First-principles data

formula  functional  favoured charge state q for E<sub>F</sub> in the middle of the gap [e]
NH<sub>3</sub>_Se defect in free-standing single-layer 2H-WSe<sub>2</sub>  rev-vdW-DF2  0.00
C on N's site beside a vacancy of N in free-standing monolayer h-BN  rev-vdW-DF2  0.00